Computed values

Task: estimate the DFT-r2SCAN result for Sr4ZnCdP2As2 (space group Pm, no. 6) (remark: doubtful: the cell and its end members may not have kept one structure).
Answer: E_mix (ref. Sr2ZnPAs and Sr2CdPAs, both P21/m) 15.29 meV per atom